Calculated properties

Li2Sr3 (space group P4_2/mnm, no. 136), r2SCAN structure; r2SCAN + Boltzmann transport with a constant mean free path (remark: this method missed its lab check; the structure isn't fully relaxed; the mean Hall coefficient's sign depends on the scattering that is assumed; the bands' parts of the mean Hall coefficient nearly cancel, so unequal scattering could change even its sign); ordinary Hall coefficient R0 at 295 K in a weak field parallel to a (negative for electron-like carriers) 8.86 ×10⁻¹⁰ m³/C; low-field ordinary Hall coeff. (295 K, B ∥ c, n-type negative) -10.4 ×10⁻¹⁰ m³/C; direction-averaged ordinary low-field Hall coefficient RH at 295 K (negative for electrons) 2.43 ×10⁻¹⁰ m³/C
Y2Au2Sn (space group P42/mnm), r2SCAN structure; r2SCAN + spin-orbit coupling + Boltzmann transport with a constant relaxation time (remark: the same calculation in r2SCAN missed its lab check on Hall coefficients for a constant mean free path; so anisotropic that a polycrystal's value can lie far from the mean); ordinary Hall coefficient R0 at 295 K in a weak field parallel to a (negative for electron-like carriers) -4.15 ×10⁻¹⁰ m³/C; low-field ordinary Hall coeff. (295 K, B ∥ c, n-type negative) 5.75 ×10⁻¹⁰ m³/C; direction-averaged ordinary low-field Hall coefficient RH at 295 K (negative for electrons) -0.848 ×10⁻¹⁰ m³/C